Simulation summary

At the transition-state theory on r2SCAN+rVV10 level, the reaction Ru(PhEt)(Et-chd) → Ru(PhEt)* + Et-chd (Ru(PhEt)(Et-chd) = (1-ethyl-1,4-cyclohexadiene)(ethylbenzene)ruthenium) on methylated amorphous SiO2 with 2.8 Si-CH3/nm² and 1.4 OH/nm² (model of SiOCH) (1.45 nm² cell, gas at 10 Pa) (remark: this method missed its lab check on sticking probabilities; a lower path may exist; an upper limit; from a constrained structure, not a true saddle; one patch of a glass that a learned potential made; other bonds change too; the final products' energy is unknown; the product isn't quite the equation's; the slab may have a lower form; with estimated vibrations) shows a log10(net TOF / s⁻¹) at 150 °C, without competing reactions of -14.7, a log10(net TOF / s⁻¹) at 250 °C, without competing reactions of -12.4, a log10(net TOF / s⁻¹) at 350 °C, without competing reactions of -10.8 and a log10(net TOF / s⁻¹) at 450 °C, without competing reactions of -9.7.